First-principles data

## aqueous cleavage of the W-O bond of WO2(OH)-OWO2OH (a cluster model of WO3) by oxalic acid, 3 additional explicit H₂O, etchant at 1 mol L⁻¹, path starting with binding of the new group at the metal center
LC-ωPBE-D3(BJ)/SMD//B3LYP-D4 results
remark: this method missed its lab check; the metal has fewer neighbors than in many solids, so may react far more easily than its film; the metal may hold too few waters; ωB97M-V's barriers on metals are below measured ones; forms with a further bridge, which can be much lower, were left out
Gibbs energy barrier at 25 °C (largest rise from the reactants or any minimum reached first): 39.7 kJ/mol
log10 of the Eyring rate per bond in s⁻¹ (25 °C, 1 mol/L of etchant): 5.8

## diffusion of Ar along the fcc Rh Σ5 (310)[001] symmetric tilt GB
DFT (r2SCAN) results
remark: this method missed its lab check; may depend on the cell's width
activation energy in the easiest direction minus the bulk's: -0.65 eV
activation energy in the easiest direction minus the bulk's, plus the segregation energy: -2.75 eV

## indium zinc oxide (amorphous, 1 In per 1 Zn), Zn atom (bonded to 4 O; 3.31 Å from the defect) at an O vacancy holding one H (charge +1; as H on metal; the missing O was bonded to 1 In and 2 Zn; nearest metals Zn at 1.7 Å, Zn at 1.9 Å, In at 2.2 Å, Zn at 3.3 Å and Zn at 3.5 Å)
DFT (r2SCAN) results
remark: not checked against measurements; a learned potential made the glass; without the cell's charged background, about 0.2 eV higher per unit of positive charge; with the core hole its sign may differ
initial-state Zn 1s binding-energy shift (relative to its element's mean in the defect-free film): -0.14 eV
initial-state Zn 1s binding-energy shift (relative to the same atom without the defect): 0.20 eV

## gas-phase ligand exchange Ru(Me-amd)2(CO)2 + SiH2I2 → Ru(Me-amd)I(CO)2 + SiH2IN(C(CH3)(NCH3))(CH3), Me-amd: N,N'-dimethylacetamidinate
PW6B95-D3(BJ)//ωB97X-D3(BJ) (ωB97X-V for some structures) results
remark: not checked against measurements
reaction enthalpy at 298 K: -15.5 kJ/mol